Compound; Space group; Theory; States at the Fermi level [per eV per atom]
YRuPdSi2; I-4m2; DFT (r2SCAN); 0.47
B33 HfNi; Cmcm; DFT (r2SCAN); 0.56